CsNaCd8As6 (Pmmm); MACE-MPA-0 (machine-learned potential) (remark: without LO-TO splitting); highest phonon wavenumber at q = 0 (without LO–TO splitting): 168 cm-1